- trigonal Se (space group P3121), (02-21) surface: r2SCAN+rVV10 surface formation energy 0.24 J/m2 [experiment: Se (P3121): mean surface energy = 0.291 J/m² (sessile drop)]
- LiCdAlP2 (space group I212121), (110) surface: r²SCAN surface formation energy 0.72 J/m2
- B2 Co2 Cr1 W1 (112) surface (space group Pmn21, no. 31): r²SCAN surface formation energy 3.04 J/m2
- Ca3 F16 Mg5 (91-1) surface (space group C2/c, no. 15): r2SCAN+rVV10 surface formation energy 0.78 J/m2
- Bi1 Cd1 Cl1 O2 (103) surface (space group P4mm, no. 99): r2SCAN+rVV10 surface formation energy 0.60 J/m2
- Mg2In2N3 (space group P-3m1), (0001) surface: r²SCAN surface formation energy 0.77 J/m2
- B8 Ba23 O24 P8 Pb1 (10-12) surface (space group P3m1, no. 156): r²SCAN (remark: may be polar) surface formation energy 0.69 J/m2
- CdAl12Sn5O24 (space group P1), (100) surface: r²SCAN (remark: may be polar) surface formation energy 1.01 J/m2
- N3 Nb1 Ti2 (001) surface (space group P4/nmm, no. 129): r²SCAN surface formation energy 1.15 J/m2
- TiOI2 (space group Cmc21), (100) surface: r²SCAN surface formation energy 0.01 J/m2
- ordered Mg0.5Zn0.5S (010) surface (space group Pna21, no. 33): r²SCAN surface formation energy 0.56 J/m2
- As2 Ga1 K1 Sr4 Te3 (100) surface (space group P42/m, no. 84): r2SCAN+rVV10 surface formation energy 0.51 J/m2